Simulation summary

| formula | space group | case | theory | remark | result |
|---|---|---|---|---|---|
| ordered Hf₀.₅Zr₀.₅O₂ | P2₁ | Znᵢ, atomically ordered alloy | r2SCAN with HSE06 band edges | a lower state may be missing; such peaks were too low in GaN | emission peak if radiative (hole capture at charge 0) 2.78 eV |
| zirconia (ZrO₂) | Pca2₁ | Pdᵢ | r2SCAN with HSE06 band edges | a lower state may be missing; such peaks were too low in GaN | emission peak if radiative (hole capture at charge 0) 1.38 eV |
| rhombohedral barium titanate | R3m | Sr_Ti | r2SCAN with HSE06 band edges + a polaron self-interaction correction | such peaks were too low in GaN | emission peak if radiative (electron capture at charge -1) 2.07 eV |
| Si2ON2 | Cmc21 | interstitial Ni | r2SCAN with HSE06 band edges | a lower state may be missing; such peaks were too low in GaN | emission peak if radiative (hole capture at charge 0) 1.82 eV |
| B-Ta2O5 | C2/c | Mn on Ta's site | r2SCAN with HSE06 band edges | such peaks were too low in GaN; this method missed its lab check on levels | emission peak if radiative (hole capture at charge -2) 1.95 eV |
| tetragonal PbTiO3 | P4mm | Zr on Pb's site | r2SCAN with HSE06 band edges | such peaks were too low in GaN | emission peak if radiative (hole capture at charge +1) 2.14 eV |
| h-BN | P63/mmc | Mo on B's site | r2SCAN+rVV10 with HSE06 band edges | such peaks were too low in GaN | emission peak if radiative (hole capture at charge 0) 2.06 eV |
| anatase titanium dioxide | - | Sn_Ti | r2SCAN with HSE06 band edges + a polaron self-interaction correction | a charge may not be stable; such peaks were too low in GaN | emission peak if radiative (electron capture at charge +1) 2.13 eV |